Task: estimate the MVS result for monoclinic Ta5Mo(100) (space group C2/m) (19.6 Å film).
Answer: E_vac − E_F 3.69 eV

Q: What does MACE-MPA-0 (machine-learned potential) give for the neutral O self-interstitial in rhombohedral SnB2TiO6 (space group R-3) (40-atom cell, from the pure elements)?
A: The E_f is -0.41 eV.

Q: What does DFT-r2SCAN give for orthorhombic iron monoaluminide(110) (space group Imma) (9.6 Å film)?
A: The average nearest-neighbour interatomic distance is 2.482 Å, the separation of the film's two opposite outermost atomic planes is 8.725 Å and the min. internuclear distance is 2.397 Å.

Q: What does DFT-HSE06 give for monoclinic ZrTi4Ir (space group C2/m)?
A: The calculated band gap is 0.00 eV.

Task: estimate the DFT-r2SCAN result for tetragonal Zr4NiAg(101) (space group P4/mcc) (4.1 Å film).
Answer: surface energy γ 1.69 J/m2

Q: What does DFT-PBEsol give for Ga substituting for Al in MgAu8Al2 (space group P-1) (1 in 6)?
A: The substitutional energy is 0.65 eV.

Q: What does SG4 give for hexagonal TiCoAl(10-10) (space group P6_3/mmc) (10.8 Å film) (remark: doubtful: it includes the strain energy of another functional's geometry)?
A: The surface energy γ is 2.60 J/m2.

Q: What does DFT-r2SCAN give for a neutral missing O atom in trigonal BaMgO2 (space group P3_121) (36-atom cell, from the pure elements)?
A: The E_f is 6.41 eV.

Task: estimate the rev-vdW-DF2 result for Pb at the Sn position (site 3 of 5) in tetragonal ordered Sn0.875Ge0.125O (space group P4mm) (1 in 14).
Answer: substitutional energy 0.37 eV

Task: estimate the PBEsol+DMFT result for Zn at the Co position in tetragonal CsCo2Se2 (space group I4/mmm) (25% Zn).
Answer: largest long-lived d-shell local moment in the paramagnetic state 1.936 μ_B and largest instantaneous d-shell magnetic moment 2.046 μ_B

Q: What does DFT-r2SCAN give for tetragonal Ca4FeO5(100) (space group I4/m) (14.7 Å film) (remark: doubtful: the reference from which the result counts may be unsound)?
A: The surface energy γ is 0.84 J/m2.

Q: What does MS-PBEl give for a two-dimensional (2D) nanosheet of tetragonal SrBiSe2F (space group P4/nmm) (2 layers)?
A: The IP is 5.07 eV.

Task: estimate the DFT-PBEsol result for a neutral missing Zr atom in hexagonal ZrAuZn4 (space group P6/mmm) (36-atom cell, from the pure elements).
Answer: E_f 2.31 eV

Q: What does PET-OMat-S (machine-learned potential) give for monoclinic Sr4Mg4Ga3Sn (space group Pm)?
A: The isotropic aggregate V_S is 2.166 km s⁻¹ and the elastic Debye temperature θ_D is 234.8 K.

Q: What does DFT-r2SCAN give for a neutral missing La atom (next to 18 Pt) in trigonal LaPt4Ni (space group P-31m) (36-atom cell, from the pure elements)?
A: The E_f is 6.14 eV.

Task: estimate the DFT-r2SCAN result for a neutral missing Al atom (next to 4 Al and 10 Mo) in tetragonal Mo4Al3 (space group I4/mmm) (35-atom cell).
Answer: mean radial shift ⟨Δr⟩ of the defect's first neighbours (negative if inward) -0.042 Å and largest atomic shift in the host crystal 0.084 Å

Task: estimate the MS-PBEl result for the (100) surface of BaAu2GaSi (space group P4/nmm) (9.1 Å film).
Answer: calculated band gap 0.00 eV

Q: What does DD-r²SCANH+SOC give for the neutral S self-interstitial in monoclinic HfSnS4 (space group C2/m) (36-atom cell)?
A: The calculated widest band gap in the vicinity of the Fermi level is 1.651 eV and the calculated gap between the highest occupied and lowest unoccupied levels is 1.651 eV.

Task: estimate the r²SCAN+SOC result for the (11-20) surface of BaPtZn (space group P-6m2) (17.5 Å film).
Answer: surface energy γ 0.75 J/m2

Q: What does DFT-PBEsol give for a neutral Fe-on-Co antisite (site 1 of 2) in FeCo6Ge (space group P-6m2) (24-atom cell, from the pure elements)?
A: The E_f is 0.04 eV.

Task: estimate the DFT (LDA) result for Zr5Ni2 (space group C2/c).
Answer: density of electronic states g(E) within roughly 0.4 eV on either side of the Fermi level 1.199 states/eV per atom

Q: What does r²SCAN+D3(BJ) give for Ca at the Nb position in fergusonite yttrium niobate (1 in 8)?
A: The total spin magnetic moment of the cell is 3 μ_B and the largest atomic spin magnetic moment is 0.737 μ_B.

Task: estimate the GLLB-SC result for Tl2TeCl4IBr (space group I4).
Answer: hole effective mass (harmonic mean over directions) 1.581 m_e

Q: What does DFT-r2SCAN give for Ir substituting for Rh in RhPd2 (space group I4/mmm) (1 in 9)?
A: The lattice constant a is 2.736 Å, the unit-cell parameter c is 11.79 Å, the ⟨d_NN⟩ (dopant site, 12-fold coordination) is 2.727 Å and the ΔV_atom/V_atom is 0.020 %.